H at the coincidence interface of Cu(111) with Ta-terminated WC-type TaN(0001), one solute atom per 0.66 nm², matched at 4:3 surface cells, rotated by 30°, TaN strained by -0.6% and -0.6% / r2SCAN (remark: this method missed its lab check; an idealized interface, with no sites tried inside the TaN; the host has moments that may be an artifact; the conductor would break within itself first) / Rice-Wang change in work of separation per solute atom, solute on the TaN fracture surface (negative if embrittling) -1.26 eV / W$_{sep}$(segregated) − W$_{sep}$(clean) per unit area, solute on the TaN fracture surface -0.30 J/m²
Al at a Σ = 5 (001) twist boundary in fcc Rh, 1 solute atom per 0.72 nm² / RPBE (remark: only its sign in r2SCAN was checked against measurements) / Rice-Wang strengthening energy per solute atom (positive = strengthening, negative = embrittling), solute left at its as-cleaved site 0.09 eV
Al replacing Ni at the (011) twin boundary in NiSi with the MnP structure, 1 solute atom per 0.66 nm² / RPBE (remark: not checked against measurements) / Rice-Wang strengthening energy per solute atom (positive = strengthening, negative = embrittling), solute left at its as-cleaved site -0.56 eV
Bi at the Σ9 (221)[1-10] symmetric tilt grain boundary in fcc Au, one solute atom per 0.77 nm² / RPBE (remark: only its sign in r2SCAN was checked against measurements) / Rice-Wang strengthening energy per solute atom (positive = strengthening, negative = embrittling), solute left at its as-cleaved site -0.37 eV
Cu segregated at the Σ7 (321)[$\bar{1}$11] symmetric tilt grain boundary in fcc Al, 1 solute atom per 1.19 nm² / r2SCAN (remark: only its sign was checked against measurements) / effect of solute on work of separation, per solute atom, Rice-Wang (positive = cohesion-enhancing, negative = embrittling), ground-state solute site on either fracture surface 0.30 eV / Δ(2γ_int), solute at its most stable site on either fracture surface 0.04 J/m²
Au at the coincidence interface of Cu(111) with Ru(0001), one solute atom per 0.72 nm², matched at 13:12 surface cells, rotated by 16.1°, Ru strained by -2.7% and -2.7% / PBEsol (remark: the same calculation in r2SCAN missed its lab check; an idealized interface, with no sites tried inside the Ru; the conductor would break within itself first) / Rice-Wang change in work of separation per solute atom, solute on the Cu fracture surface (negative if embrittling) -0.56 eV
interstitial nitrogen at the commensurate Ti(0001)/Al$_3$Sc(111) interface, 1 solute per 0.87 nm², 1:4 surface unit cell match, twist angle 0°, Ti strain -1.6% and -1.6% / PBEsol (remark: the same calculation in r2SCAN missed its lab check; an idealized interface, with no sites tried inside the Ti; a lower, rearranged form isn't counted; the conductor would break within itself first) / Rice-Wang change in work of separation per solute atom, solute on the Ti fracture surface (negative if embrittling) -0.69 eV
chlorine at a Σ = 17 (410)[001] symmetrical tilt boundary in an fcc copper bicrystal, 1 solute atom per 0.79 nm² / RPBE (remark: only its sign in r2SCAN was checked against measurements) / effect of solute on work of separation, per solute atom, Rice-Wang (positive = cohesion-enhancing, negative = embrittling), ground-state solute site on either fracture surface -2.67 eV
Al segregant at the coincidence interface between Ir(111) and β-Si$_3$N$_4$(0001), solute coverage 1 atom per 1.60 nm², 25:3 coincidence cell, 30° rotation, Si$_3$N$_4$ strained 3.2% and 3.2% / RPBE (remark: the same calculation in r2SCAN missed its lab check; an idealized interface, with no sites tried inside the Si3N4; includes a transfer of charge that parted faces wouldn't have) / Rice-Wang change in work of separation per solute atom, solute on the Si$_3$N$_4$ fracture surface (negative if embrittling) 2.26 eV
Zr at the coincidence interface of Ru(0001) with β-Si3N4(0001), one solute atom per 1.58 nm², matched at 25:3 surface cells, rotated by 30°, Si3N4 strained by 2.6% and 2.6% / RPBE (remark: the same calculation in r2SCAN missed its lab check; an idealized interface, with no sites tried inside the Si3N4; includes a transfer of charge that parted faces wouldn't have) / Rice-Wang change in work of separation per solute atom, solute on the Si$_3$N$_4$ fracture surface (negative if embrittling) 0.79 eV
Cl substituting for Ni at the coincidence interface of NiAl(110) with Ru(0001), one solute atom per 0.93 nm², matched at 8:15 surface cells, rotated by 30°, Ru strained by -0.2% and -2.2% / PBEsol (remark: the same calculation in r2SCAN missed its lab check; an idealized interface, with no sites tried inside the Ru; the conductor would break within itself first) / Rice-Wang change in work of separation per solute atom, solute on the NiAl fracture surface (negative if embrittling) -2.66 eV
interstitial H at the coincidence interface of Al-terminated θ-CuAl2(001) with TiN(001), solute coverage 1 atom per 0.72 nm², 1:4 coincidence cell, 0° rotation, TiN strained 0.3% and 0.3% / RPBE (remark: the same calculation in r2SCAN missed its lab check; an idealized interface, with no sites tried inside the TiN) / Rice-Wang change in work of separation per solute atom, solute on the TiN fracture surface (negative if embrittling) 0.34 eV
fcc Ir Σ3(111)[1$\bar{1}$0] symmetrical tilt grain boundary with P solute, 1 solute atom per 0.77 nm² / PBEsol (remark: only its sign in r2SCAN was checked against measurements) / effect of solute on work of separation, per solute atom, Rice-Wang (positive = cohesion-enhancing, negative = embrittling), ground-state solute site on either fracture surface -3.11 eV
Cu at a Σ = 5 (001) twist boundary in bcc Mo, 1 solute atom per 0.99 nm² / PBEsol (remark: only its sign in r2SCAN was checked against measurements) / Rice-Wang strengthening energy per solute atom (positive = strengthening, negative = embrittling), solute left at its as-cleaved site -0.55 eV
S substituting for Ni at the coincidence interface of Si-terminated NiSi2(111) with Ti-terminated TiN(111), solute coverage 1 atom per 0.88 nm², 7:12 coincidence cell, 10.9° rotation, TiN strained -2.8% and -2.8% / r2SCAN (remark: this method missed its lab check; an idealized interface, with no sites tried inside the TiN; the conductor would break within itself first) / Rice-Wang change in work of separation per solute atom, solute on the TiN fracture surface (negative if embrittling) -3.10 eV / W$_{sep}$(segregated) − W$_{sep}$(clean) per unit area, solute on the TiN fracture surface -0.56 J/m²
oxygen at the Σ5 (210)[001] symmetric tilt grain boundary in bcc tungsten, 1 solute atom per 0.90 nm² / r2SCAN (remark: only its sign was checked against measurements) / Rice-Wang strengthening energy per solute atom (positive = strengthening, negative = embrittling), solute left at its as-cleaved site -2.05 eV / change in ideal work of separation per area, solute remaining where cleavage leaves it -0.37 J/m²
substitutional Ti on Al sites at the Al$_3$Sc(111)/O-terminated α-quartz SiO$_2$(0001) coincidence interface, solute coverage 1 atom per 0.87 nm², 3:4 coincidence cell, 30° rotation, SiO$_2$ strained 1.7% and 1.7% / PBEsol (remark: the same calculation in r2SCAN missed its lab check; an idealized interface, with no sites tried inside the SiO2; the partner has distorted; a lower structure may exist; the conductor would break within itself first; the fracture surfaces are metastable; the bare oxygen-rich face may have a lower form) / Rice-Wang change in work of separation per solute atom, solute on the Al$_3$Sc fracture surface (negative if embrittling) 0.35 eV
interstitial N at the (112)[1-10] symmetric tilt grain boundary in C11b WSi2, one solute atom per 0.82 nm² / r2SCAN (remark: not checked against measurements) / effect of solute on work of separation, per solute atom, Rice-Wang (positive = cohesion-enhancing, negative = embrittling), ground-state solute site on either fracture surface -2.05 eV / Δ(2γ_int), solute at its most stable site on either fracture surface -0.40 J/m² / solute segregation energy to the free surface of WSi$_2$, interstitial bulk reference, most favourable site on either fracture surface (negative favours segregation) -3.59 eV
Co substituting for Al at the Σ3 (111)[1$\bar{1}$0] symmetric tilt grain boundary in RuAl with the CsCl structure, 1 solute atom per 0.62 nm² / RPBE (remark: not checked against measurements; the fracture surfaces are metastable) / effect of solute on work of separation, per solute atom, Rice-Wang (positive = cohesion-enhancing, negative = embrittling), ground-state solute site on either fracture surface -0.11 eV
N (interstitial) at the CoSi$_2$/3C-SiC coincidence interface ((111)∥(111), both Si-terminated), solute coverage 1 atom per 1.10 nm², 9:13 coincidence cell, 13.9° rotation, SiC strained 1.5% and 1.5% / r2SCAN (remark: this method missed its lab check; an idealized interface, with no sites tried inside the SiC; includes a transfer of charge that parted faces wouldn't have) / Rice-Wang change in work of separation per solute atom, solute on the SiC fracture surface (negative if embrittling) -0.41 eV / W$_{sep}$(segregated) − W$_{sep}$(clean) per unit area, solute on the SiC fracture surface -0.06 J/m²
C in place of Si at the MoSi$_2$(110) (tetragonal) / TiN(111) (Ti-terminated) coincidence interface, solute coverage 1 atom per 0.71 nm², 4:9 coincidence cell, 0.1° rotation, TiN strained 0.9% and 0.6% / RPBE (remark: the same calculation in r2SCAN missed its lab check; an idealized interface, with no sites tried inside the TiN; the conductor would break within itself first) / Rice-Wang change in work of separation per solute atom, solute on the TiN fracture surface (negative if embrittling) -0.80 eV
Cl substituting Si at the coincidence heterointerface of B20-structure CoSi(001) with O-terminated α-quartz SiO$_2$(0001), solute coverage 1 atom per 1.54 nm², 8:7 coincidence cell, 0° rotation, SiO$_2$ strained 2.9% and 1.8% / RPBE (remark: the same calculation in r2SCAN missed its lab check; an idealized interface, with no sites tried inside the SiO2; the partner has distorted; the host has moments that may be an artifact; the interface was relaxed in a higher electronic state; a lower, rearranged form isn't counted; the conductor would break within itself first; the fracture surfaces are metastable; the bare oxygen-rich face may have a lower form) / Rice-Wang change in work of separation per solute atom, solute on the CoSi fracture surface (negative if embrittling) -1.71 eV
interstitial nitrogen at the (131) twin boundary in C54 TiSi$_2$, area per solute 0.73 nm², axis convention a < b < c / RPBE (remark: not checked against measurements) / effect of solute on work of separation, per solute atom, Rice-Wang (positive = cohesion-enhancing, negative = embrittling), ground-state solute site on either fracture surface -1.22 eV
Ir-substituting Co at the [001] symmetric tilt Σ5 (310) grain boundary in CsCl-type IrAl, 1 solute atom per 0.85 nm² / r2SCAN (remark: not checked against measurements) / effect of solute on work of separation, per solute atom, Rice-Wang (positive = cohesion-enhancing, negative = embrittling), ground-state solute site on either fracture surface 0.13 eV / Δ(2γ_int), solute at its most stable site on either fracture surface 0.02 J/m² / FS segregation energy of the solute from a substitutional site in bulk IrAl, minimum-energy site on either fracture surface (negative = bound) 0.48 eV
Ni segregant at the coincidence interface between Cu(111) and β-Si$_3$N$_4$(0001), solute coverage 1 atom per 0.50 nm², 9:1 coincidence cell, 0° rotation, Si$_3$N$_4$ strained -0.3% and -0.3% / PBEsol (remark: the same calculation in r2SCAN missed its lab check; an idealized interface, with no sites tried inside the Si3N4; the conductor would break within itself first; the fracture surfaces are metastable) / Rice-Wang change in work of separation per solute atom, solute on the Cu fracture surface (negative if embrittling) 0.30 eV
interstitial C at the coincidence interface of Si-terminated CoSi2(111) with N-terminated wurtzite AlN(000-1), solute coverage 1 atom per 1.10 nm², 9:13 coincidence cell, 13.9° rotation, AlN strained 0.7% and 0.7% / RPBE (remark: the same calculation in r2SCAN missed its lab check; an idealized interface, with no sites tried inside the AlN; the conductor would break within itself first; includes a transfer of charge that parted faces wouldn't have) / Rice-Wang change in work of separation per solute atom, solute on the AlN fracture surface (negative if embrittling) -2.22 eV
N at the Rh/SiO$_2$ coincidence phase boundary, (111) plane of Rh against the O-terminated (0001) plane of α-quartz SiO$_2$, solute coverage 1 atom per 0.81 nm², 13:4 coincidence cell, 13.9° rotation, SiO$_2$ strained -1.5% and -1.5% / r2SCAN (remark: this method missed its lab check; an idealized interface, with no sites tried inside the SiO2; the host has moments that may be an artifact; the fracture surfaces are metastable; the bare oxygen-rich face may have a lower form) / Rice-Wang change in work of separation per solute atom, solute on the Rh fracture surface (negative if embrittling) -1.25 eV / change in the Griffith work of interfacial separation due to the solute (solute on the Rh fracture surface) -0.25 J/m²
interstitial H at the coincidence interface of tetragonal MoSi2(110) with two sheets of graphene, a single solute atom per 0.71 nm², 4:13 in-plane cell ratio, misoriented by 13.9°, graphene strained 2.1%/1.8% / rev-vdW-DF2 (remark: the same calculation in r2SCAN missed its lab check; an idealized interface, with no sites tried inside the graphene) / Rice-Wang change in work of separation per solute atom, solute on the MoSi$_2$ fracture surface (negative if embrittling) -0.23 eV
As substituting for Si at the Σ3 (112)[1-10] symmetric tilt grain boundary in fluorite CoSi2, one solute atom per 1.04 nm² / PBEsol (remark: not checked against measurements; the fracture surfaces are metastable) / effect of solute on work of separation, per solute atom, Rice-Wang (positive = cohesion-enhancing, negative = embrittling), ground-state solute site on either fracture surface -1.12 eV
Co replacing Al at the (211) twin in θ CuAl$_2$, 1 solute atom per 0.74 nm² / RPBE (remark: not checked against measurements) / effect of solute on work of separation, per solute atom, Rice-Wang (positive = cohesion-enhancing, negative = embrittling), ground-state solute site on either fracture surface 0.01 eV
C11b MoSi$_2$ with B substituted on Si sites at the (114)[1$\bar{1}$0] symmetric tilt grain boundary, 1 solute atom per 0.81 nm² / r2SCAN (remark: not checked against measurements; the host has moments that may be an artifact; the fracture surfaces are metastable) / effect of solute on work of separation, per solute atom, Rice-Wang (positive = cohesion-enhancing, negative = embrittling), ground-state solute site on either fracture surface 0.26 eV / Δ(2γ_int), solute at its most stable site on either fracture surface 0.05 J/m² / FS segregation energy of the solute from a substitutional site in bulk MoSi$_2$, minimum-energy site on either fracture surface (negative = bound) -1.28 eV
B at the coherent interface of Rh(111) with Ru(0001), one solute atom per 0.75 nm², matched at 1:1 surface cells, rotated by 0°, Ru strained by -0.6% and -0.6% / r2SCAN (remark: this method missed its lab check; an idealized interface, with no sites tried inside the Ru; the host has moments that may be an artifact; the conductor would break within itself first) / Rice-Wang change in work of separation per solute atom, solute on the Ru fracture surface (negative if embrittling) 0.16 eV / change in the Griffith work of interfacial separation due to the solute (solute on the Ru fracture surface) 0.03 J/m²